DFT results

At the r2SCAN+D4 level, niobium oxytrifluoride (Imm2) shows a magnetization M of 0.00 μB per atom. At the r2SCAN meta-GGA level, GdTiN2 (R-3m) shows a magnetization M of 1.73 μB per atom. At the r2SCAN meta-GGA level, MgMoBe4 (F-43m) shows a magnetization M of 0.00 μB per atom. According to r2SCAN+U, La4Co2O9 (C2) has a magnetization M of 0.00 μB per atom.